First-principles data

SevenNet-l3i5 (machine-learned potential) run on ordered RuGe0.5Si0.5 in P2_1 finished: minimum optical phonon frequency ω_min at the Γ point (imaginary modes negative) = 99.02 cm^-1
PET-MAD-S 1.6 (machine-learned potential) run on ordered Zn0.5Hg0.5Br2, atomically thin sheet finished: minimum optical phonon frequency ω_min at the Γ point (imaginary modes negative) = 36.61 cm^-1
DFT (r2SCAN) run on ordered TaSi0.5Ge0.5 in Pmm2, uniaxial [010] strain of +0.5% finished: minimum optical phonon frequency ω_min at the Γ point (imaginary modes negative) = 127.0 cm^-1
PBE+D3(BJ) run on β-GaSe finished: minimum optical phonon frequency ω_min at the Γ point (imaginary modes negative) = 20.61 cm^-1
DFT (PBEsol) run on SnTiBa2O6 in Fm-3m finished: minimum optical phonon frequency ω_min at the Γ point (imaginary modes negative) = 120.0 cm^-1, mean electronic dielectric constant ε_∞ = 5.312, n_avg (long-wavelength limit, mean over directions) = 2.305, birefringence (n_e − n_o) = 0.000
DFT (PBEsol) run on Mg2CdZnS4 in Cm finished: minimum optical phonon frequency ω_min at the Γ point (imaginary modes negative) = 54.85 cm^-1
MACE-MPA-0 (machine-learned potential) run on ZrSiO4 in Cmmm, at 6 GPa finished: minimum optical phonon frequency ω_min at the Γ point (imaginary modes negative) = 121.0 cm^-1
PBE+D3(BJ) run on ordered In0.75Ga0.25Se in Pm finished: minimum optical phonon frequency ω_min at the Γ point (imaginary modes negative) = 41.39 cm^-1
DFT (r2SCAN) run on cubic ZrBaO3, relaxed from P4mm finished: minimum optical phonon frequency ω_min at the Γ point (imaginary modes negative) = 104.9 cm^-1, mean electronic dielectric constant ε_∞ = 4.482, n_avg (long-wavelength limit, mean over directions) = 2.117, birefringence (n_e − n_o) = 0.000; vs measured: electronic permittivity 4
PBE+D3(BJ) run on α-SnO in P4/nmm, under biaxial strain of -0.75% in the (001) plane finished: minimum optical phonon frequency ω_min at the Γ point (imaginary modes negative) = 112.0 cm^-1
SevenNet-l3i5 (machine-learned potential) run on Zn4HgSe3Te2 in R3m finished: minimum optical phonon frequency ω_min at the Γ point (imaginary modes negative) = 19.27 cm^-1
optB86b-vdW run on zinc blende CuBr, uniaxial [111] strain of +2% finished: minimum optical phonon frequency ω_min at the Γ point (imaginary modes negative) = 128.0 cm^-1
DFT-LDA run on MgZnO2 in P3m1, +1.5% biaxial strain in the (0001) plane, other dimensions held finished: minimum optical phonon frequency ω_min at the Γ point (imaginary modes negative) = 137.0 cm^-1, mean electronic dielectric constant ε_∞ = 3.768
DFT (PBEsol) run on HfO2 in Pca21, +1.6% uniaxial strain along [100] finished: minimum optical phonon frequency ω_min at the Γ point (imaginary modes negative) = 118.8 cm^-1
PET-OMat-S (machine-learned potential) run on NiZr3Si4 in Pm finished: minimum optical phonon frequency ω_min at the Γ point (imaginary modes negative) = 104.5 cm^-1
MACE-MPA-0 (machine-learned potential) run on NbAlSr2O6 in P4/mmm finished: minimum optical phonon frequency ω_min at the Γ point (imaginary modes negative) = 55.87 cm^-1
SevenNet-l3i5 (machine-learned potential) run on Co5Pd3 in Pm finished: minimum optical phonon frequency ω_min at the Γ point (imaginary modes negative) = 50.77 cm^-1
DFT (r2SCAN) run on Pb2Mo in P6_222 finished: minimum optical phonon frequency ω_min at the Γ point (imaginary modes negative) = 46.41 cm^-1
DFT (r2SCAN) run on PbNaLi2 in Fm-3m finished: minimum optical phonon frequency ω_min at the Γ point (imaginary modes negative) = 132.4 cm^-1
DFT (PBEsol) run on trigonal Se in P3_221 finished: minimum optical phonon frequency ω_min at the Γ point (imaginary modes negative) = 127.2 cm^-1
DFT (PBE) run on GaHf in P-6m2 finished: minimum optical phonon frequency ω_min at the Γ point (imaginary modes negative) = 88.98 cm^-1
SevenNet-0 (machine-learned potential) run on CuMgCl4, atomically thin sheet finished: minimum optical phonon frequency ω_min at the Γ point (imaginary modes negative) = -34.88 cm^-1
DFT (PBE) run on InSc2N3 in P-3m1, under biaxial strain of -1.2% in the (0001) plane finished: minimum optical phonon frequency ω_min at the Γ point (imaginary modes negative) = 117.8 cm^-1
PET-OMat-S (machine-learned potential) run on Pd2CaAs2 in I4/mmm finished: minimum optical phonon frequency ω_min at the Γ point (imaginary modes negative) = 30.55 cm^-1